## Al2Cu9Zn (P4/mmm)
r2SCAN results
states at the Fermi level per eV per atom of its element (Cu 3d): 0.096
states at the Fermi level per eV per atom of its element (Zn 3d): 0.008
states at the Fermi level per eV per atom of its element (Al 3p): 0.55

## Co2CuLa2 (Immm)
r2SCAN results
states at the Fermi level per eV per atom of its element (La 5d): 0.53
states at the Fermi level per eV per atom of its element (La 4f): 0.075
states at the Fermi level per eV per atom of its element (Co 3d): 0.35
states at the Fermi level per eV per atom of its element (Cu 3d): 0.053